Pb$_{2}$ZrGeO$_{6}$ in Amm2, #38, biaxial ε$_{∥}$ = -1.2%, (100) plane by revPBE => total energy per atom referenced to zero strain 1.200 meV atom⁻¹, mean in-plane stress (negative in compression) -1.149 GPa